Computed values

CrNi7 (P4/mmm, tetragonal) by PET-OMat-S (machine-learned potential) → shear modulus (Hill average) 92.20 GPa, Young's modulus (Hill average) 238.2 GPa, elastic constant C11 342.7 GPa, elastic constant C12 79.89 GPa, elastic constant C13 153.4 GPa, elastic constant C33 260.3 GPa
Ir5Ni (Cmmm) by SevenNet-l3i5 (machine-learned potential) → shear modulus (Hill average) 111.6 GPa, Young's modulus (Hill average) 299.9 GPa, Poisson's ratio (Hill average) 0.344, longitudinal speed of sound in a polycrystal 4.820 km/s, transverse speed of sound in a polycrystal 2.353 km/s, elastic Debye temperature 326.5 K